Calculated properties

Q: What does r2SCAN ΔSCF on r2SCAN+rVV10 geometries give for a C atom (in CH2Zn; bonded to 2 H and Zn) of the adsorbed product of the step O-ZnMe* + H → O-Zn(CH2)* + H2 (earlier: ZnMe2 binds at O-H and loses Me as CH4) on α-cristobalite SiO2(101) with 4.9 single silanols per nm² (coverage 0.61 per nm²) (remark: not checked against measurements; the product may have lower forms; about the mean of a spin-split line)?
A: The initial-state part of the C 1s shift (relative to C bonded to 3 H and Zn in gaseous ZnMe2) is 1.08 eV.

Q: What does HSE give for an O vacancy with added NH near the interface of amorphous HfO2 on amorphous In2O3 (0.6 Å into the amorphous In2O3 from interface 1) (remark: one site in one model; a lower state of another sort isn't counted; a lower structure may be missing; the passivant doesn't stay bonded at the defect; includes a wider rearrangement of the stack; not checked against measurements)?
A: The binding energy (positive if bound) relative to a free NH radical (Fermi level at the VBM of amorphous In2O3) is 8.37 eV and the binding energy (positive if bound) relative to a free NH radical (Fermi level at mid-gap of amorphous In2O3) is 4.30 eV.

Q: What does rev-vdW-DF2 on r2SCAN+rVV10 geometries give for one N2 molecule in amorphous SiOₓ with x = 1.5 (modelled as Si44O66) (remark: not checked against measurements; the glass is a bond-switching model; in some cells the top is approximate, as no saddle converged)?
A: The barrier to permeation (highest point of the easiest path through the glass, relative to the free gas, median over 5 cells) is 1.03 eV.

Q: What does RPBE + defect scattering theory give for interstitial O in platinum dialuminide (#225) (with one Pt atom displaced off-site) (remark: not checked against measurements; less reliable, as a host atom has left its site; another form has nearly the same energy)?
A: The residual resistivity in the dilute limit is 17.3 μΩ cm per at.%.

Task: estimate the PBE0-D3(BJ) on r2SCAN+rVV10 geometries result for one N2 molecule in MgAl2O4 in the amorphous state (remark: not checked against measurements; a learned potential made the glass; in some cells a lower path may be missing, or what the saddle joins is unconfirmed, or the top is approximate, as no saddle converged, or the gas is partly an ion, which semilocal DFT favours).
Answer: barrier to permeation (highest point of the easiest path through the glass, relative to the free gas, median over 5 cells) 3.92 eV

Q: What does r2SCAN-D4//ωB97X-D3(BJ) give for the gas-phase dissociation ZrCl3(dmae) → ZrCl2(dmae) + Cl (dmae: 2-dimethylaminoethoxo) (remark: not checked against measurements)?
A: The bond dissociation energy at 0 K is 4.97 eV.

Q: What does RPBE//rev-vdW-DF2 give for the reaction Ni(Me-amd)2(g) + 2 SiH(CH3)3(g) → Ni(s) + 2 [CH3][N]1[SiH]2[N]([CH3])[C]12[CH3](g) + 3 C2H6(g) (Me-amd: N,N'-dimethylacetamidinate) (remark: this method missed its lab check, putting depositions too far uphill)?
A: The electronic reaction energy is 1.01 eV, the reaction free energy with each gas at 1 bar (200 °C) is -0.25 eV, the reaction free energy with each gas at 1 bar (300 °C) is -0.52 eV and the reaction free energy with each gas at 1 bar (400 °C) is -0.78 eV.

Task: estimate the rev-vdW-DF2 result for SiBrCl2* dissociation to SiBrCl* + Cl* over Si-terminated HfSi(210) (lattice constants b < c < a) (remark: this method missed its lab check).
Answer: activation barrier from the adsorbed reactant 0.10 eV

Task: estimate the PBEsol ΔSCF on r2SCAN+rVV10 geometries result for a surface O atom (bonded to 2 Hf; 3.5 Å below the adsorbate-free surface's top heavy atom) beside intact adsorbed Si(OEt)4 on fluorinated monoclinic HfO2(-111) surface (18.3 F/nm²) (surface coverage 0.76 nm⁻²) (remark: its lab check passed, but had no case like this; the surface is metastable, as it has a lower form; a bond of the surface opens).
Answer: core-level O 1s binding energy (from the vacuum level of the adsorbate-free surface, calibrated to one measured line) 536.86 eV and core-level O 1s binding-energy shift (relative to the substrate's own line) -0.97 eV

Task: estimate the ωB97M-V/SMD//B3LYP-D4 result for oxidative attack by H2SO5 on the Si–H bond of Si(OH)3-H in water (3 extra explicit H2O, preassociated etchant at 1 mol/L, multistep oxidation) (remark: this method missed its lab check).
Answer: Gibbs energy of the reactant complex relative to the separated reactants (25 °C) 15.7 kJ/mol, Gibbs energy of the first transition state relative to the separated reactants (Si-O forms and 2 H transfers, 25 °C) 52.9 kJ/mol, Gibbs energy of the intermediate relative to the separated reactants (adduct, 25 °C) 49.0 kJ/mol, Gibbs energy of the second transition state relative to the separated reactants (H-O forms, Si-H breaks, O-O breaks and 2 H transfers, 25 °C) 100.1 kJ/mol and Gibbs energy of the product complex relative to the separated reactants (25 °C) -443.2 kJ/mol

Task: estimate the r2SCAN+rVV10 result for the reaction P(SiH3)3(g) + Cl* → P(SiH3)2* + SiH3Cl(g) (exchange with a surface group; the two bonds swap partners) at a surface Ge atom on Cl-covered Ge(001)-2×1 (2.56 nm² cell) (remark: not checked against measurements; includes a rearrangement after desorption).
Answer: overall barrier (largest rise from any state to a later one, desorption included) 0.64 eV

Task: estimate the PBEsol ΔSCF on r2SCAN+rVV10 geometries result for a C atom (in C2H5Zn; bonded to 3 H and C) of the adsorbed product of the step ZnEt2 → ZnEt* + Et* on bare Ag(111) surface (surface coverage 0.87 nm⁻²) (remark: its lab check passed, but had no case like this; the product may have lower forms; a charge-transfer final state, so the main line may lie higher).
Answer: core-level C 1s binding energy (from the Fermi level, calibrated to one measured line) 284.44 eV

Task: estimate the HSE result for Os on the Ti site in tetragonal STO (#140) (charge +3, spin 1/2, about C1 symmetry, nucleus: Ti with 6 O at 1.86 to 2.11 Å, 4.0 Å from the atom with the most spin, mean of 2 alike) (remark: some of the distortion may be the host's own).
Answer: net spin on the atom (in its Voronoi cell) 0.000 electrons

Task: estimate the HISS result for interstitial-type O defect near the interface of a monoclinic HfO2(001) layer on non-crystalline SiO2 (2.1 Å into the monoclinic HfO2 from interface 1, bonded to 1 O at charge +2, bonded to 1 Hf + 2 Si at charge -2) (remark: one site in one model; shallow levels aren't counted; includes a wider rearrangement of the stack; the defect moves or rebonds away from this site; its depth differs with its charge).
Answer: stable charge with the Fermi level at the VBM of monoclinic HfO2 2 e and stable charge with the Fermi level at the CBM of monoclinic HfO2 -2 e

Q: What does B2GP-PLYP-D3(BJ)//ωB97X-D3(BJ) give for the gas-phase dissociative ionization e⁻ + SeMe(OSiMe3) → Se(OSiMe3) + CH3⁺ + 2 e⁻ (remark: not checked against measurements)?
A: The thermochemical threshold energy at 0 K is 12.26 eV.

Q: What does HSE06 on r2SCAN geometries give for MgZnO2 in space group Pmc2₁ doped to 1.3×10²¹ cm⁻³ with W on the Mg sublattice (6.25% of sites) (ordered-alloy crystal, periodically repeated neutral dopant, fixed undoped r2SCAN cell, mirror-only (m) site, no spin–orbit coupling) (remark: not checked against measurements)?
A: The calculated band gap of the undoped host is 3.844 eV.

Task: estimate the optB88-vdW//rev-vdW-DF2 result for the CH3CH(CH3)OH* → CH3CH(CH2)OH* + H* step on Mo(110) with a PhCH3 precoverage of 1.1 nm⁻² (1.75 nm² of surface per periodic cell) (remark: the same calculation in rev-vdW-DF2 missed its lab check on clean surfaces' barriers; any barrier to entering the layer is left out).
Answer: energy of the transition state relative to the gas-phase reactant -0.16 eV

Task: estimate the DD-PBE0 on HSE06 geometries result for Tc on the Ga site in cubic gallium phosphide (charge -1, spin 1/2, about C3v symmetry, nucleus: P with 1 Tc at 2.29 Å and 3 Ga at 2.34 to 2.37 Å, 2.29 Å from the atom with the most spin, mean of 3 alike).
Answer: net spin on the atom (in its Voronoi cell) 0.029 electrons

Task: estimate the ωB97M-V/SMD//B3LYP-D4 result for the oxidation of the Si-Si bond in the SiF3-SiF3 cluster (a model for silicon) by H2O2 in aqueous medium (microsolvated by 3 additional H2O, c(etchant) = 1 mol/L, oxidation in multiple steps) (remark: this method missed its lab check).
Answer: electronic energy of the reactant complex relative to the separated reactants -60.2 kJ/mol, electronic energy of the first transition state relative to the separated reactants (Si-O forms) -57.8 kJ/mol, electronic energy of the first intermediate relative to the separated reactants (adduct) -66.4 kJ/mol, electronic energy of the second transition state relative to the separated reactants -60.6 kJ/mol, electronic energy of the second intermediate relative to the separated reactants (adduct) -66.6 kJ/mol and electronic energy of the third transition state relative to the separated reactants (H transfer) -65.7 kJ/mol

Q: What does r2SCAN+rVV10//rev-vdW-DF2 give for Ni(CO)4* → Ni(CO)3* + CO* on C2H5-precovered (2.1 nm⁻²) Al/Ni-terminated NiAl(110) (0.94 nm² of surface per periodic cell) (remark: the same calculation in rev-vdW-DF2 missed its lab check on clean surfaces' barriers; the clean surface was searched harder than the layer; no saddle was found on the path; the clean surface's value is doubtful)?
A: The energy of the proposed path's top less that on the clean surface, both relative to the gas is -0.10 eV.

Q: What does ωB97M-V/SMD//B3LYP-D4 give for the conversion of H2O2 and GeF2(OH)(SiH3) to H2O and GeF2(OH)(OSiH3) in an aqueous medium (1 M undissociated species in pure water, implicit solvent only) (remark: checked against only a few measurements)?
A: The Gibbs energy of reaction at 25 °C is -415.4 kJ/mol and the electronic energy of reaction is -432.0 kJ/mol.

Q: What does HSE give for Sc on the Ga site adjacent to Li on the Ga site in wurtzite gallium nitride (charge 0, spin 1, about Cs symmetry, nucleus: Sc with 4 N at 2.02 to 2.11 Å, part of the defect, 4.61 Å from the atom with the most spin) (remark: transition-metal guests' couplings missed their lab check)?
A: The isotropic ⁴⁵Sc hyperfine coupling a is 1.59 MHz and the axial ⁴⁵Sc hyperfine coupling b (A∥ = a + 2b) is 1.24 MHz.

Task: estimate the r2SCAN-D4/SMD//B3LYP-D4 result for Nb–O bond cleavage in NbO(OH)2-ONbO(OH)2 (a cluster model of Nb2O5) by HF together with H3O⁺ in aqueous solution (microsolvated by 3 additional H2O, c(preassociated etchant) = 1 mol/L, entering ligand first adds to the metal center) (remark: this method missed its lab check; a structure keeps a stray imaginary mode; includes the metal's uptake of water; the metal may hold too few waters; forms with a further bridge, which can be much lower, were left out).
Answer: Gibbs energy of the reactant complex relative to the separated reactants (25 °C) -38.3 kJ/mol

Task: estimate the r2SCAN+rVV10 result for the reaction Ta-N + HBr → Ta-Br + H-N of one molecule with one Ta-N bond in Ta3N5 in the amorphous state (one typical reaction site, bond length 2.12 Å, first shell of the attacked Ta: 6 N, of the leaving N: 4 Ta at 88°, 99° and 171° to the bond) (remark: a learned potential made the glass; other bonds change too; leaves out any barrier to the bond's final parting).
Answer: zero-point correction to the transition-state energy (relative to the free gas and the empty glass) 0.04 eV

Q: What does r²SCAN give for an O atom (bonded to 3 In and 1 Zn; 3.17 Å from the defect) at interstitial H (charge -1; as a hydroxyl; nearest metals In at 2.3 Å, Zn at 2.4 Å, In at 2.5 Å, In at 2.7 Å and In at 2.9 Å) in amorphous InGaZnO_x (In/Ga/Zn molar ratio 10/1/1) (remark: not checked against measurements; a learned potential made the glass; it may ionize in a larger cell; metals trap two of the electrons, and in HSE06 such forms are almost never as stable as charge +1; includes a lasting rearrangement of the glass; without the cell's charged background, about 0.2 eV higher per unit of positive charge; with the core hole its sign may differ)?
A: The initial-state O 1s binding-energy shift (relative to its element's mean in the defect-free film) is 0.24 eV and the initial-state O 1s binding-energy shift (relative to the same atom without the defect) is -0.26 eV.

Task: estimate the r²SCAN result for vacancy-mediated migration of La in niobium nitride (#187) (at a Nb lattice site with a paired Nb vacancy, rich limits bounded by the pure elements or by spontaneously forming vacancies, no competing compounds included) (remark: this method missed its lab check; diffusion in real samples may be far faster).
Answer: activation energy of diffusion with equilibrium vacancies (Nb-rich) 5.56 eV and activation energy of diffusion with equilibrium vacancies (N-rich) 2.90 eV

Q: What does G0W0@ωB97X-D3(BJ)//ωB97X-D3(BJ) give for gaseous Si(NMe2)(OMe)3 (name: (dimethylamino)trimethoxysilane) (remark: not checked against measurements)?
A: The binding energy of occupied level 15 (counted from the highest, with levels of like energy grouped) is 20.6 eV, the binding energy of occupied level 16 (counted from the highest, with levels of like energy grouped) is 22.3 eV, the binding energy of occupied level 17 (counted from the highest, with levels of like energy grouped) is 22.9 eV, the binding energy of occupied level 18 (counted from the highest, with levels of like energy grouped) is 27.7 eV, the binding energy of occupied level 19 (counted from the highest, with levels of like energy grouped) is 30.8 eV and the binding energy of occupied level 20 (counted from the highest, with levels of like energy grouped) is 31.6 eV.

Q: What does HISS give for an In vacancy near the In-terminated InP(001)/Al2O3 interface (interface 1 (Al2O3 on the upper cation-terminated (001) face of InP), 1.2 Å into InP, bonded to 2 O + 2 P) (remark: one site in one model; shallow levels aren't counted; the defect moves or rebonds away from this site; includes a wider rearrangement of the stack; a charge may be bound only by the small cell)?
A: The stable charge with the Fermi level at the VBM of InP is 3 e and the stable charge with the Fermi level at the CBM of InP is -1 e.

Task: estimate the rev-vdW-DF2 result for the band of the bend of NH bonded to two Si (2 modes per cell) at the reacting site before the step N-H* + SiCl4 → N-SiCl3* + HCl on β-Si3N4(0001) covered with NH2 (6.0 nm⁻²) and NH (6.0 nm⁻²) (cell covering 1.5 square nanometres) (remark: not checked against measurements).
Answer: infrared intensity (per cell, field normal to the surface) 18 km/mol

Q: What does RPBE on r2SCAN geometries give for dissolved Re in Ti2N (P42/mnm) (rich limits set by the pure elements or spontaneous vacancies, ignoring other compounds) (remark: the same calculation in r2SCAN missed its lab check)?
A: The equilibrium activation energy of diffusion by Ti vacancies, from its most stable site (Ti-rich) is 6.54 eV and the equilibrium activation energy of diffusion by Ti vacancies, from its most stable site (N-rich) is 4.77 eV.

Q: What does HSE06-D3(BJ)//r2SCAN+rVV10 give for a neutral Se atom on Ge's site in Ge(001)-(2×1):Cl (cell cross-section 1.28 nm² parallel to the surface) (remark: r2SCAN+rVV10 missed its lab check; includes a rearrangement of the surface)?
A: The segregation energy from the ninth atomic layer to the third atomic layer (under a dimer row) (negative if favourable) is -0.88 eV.

Task: estimate the HSE06 on r2SCAN geometries result for an O atom (bonded to 4 In at 2.15 to 2.36 Å) in In2O3 in the amorphous state (quenched sample no. 5, free of defects) (remark: such values missed their lab check; a learned potential made the glass).
Answer: quadrupole coupling C_Q of ¹⁷O 1.17 MHz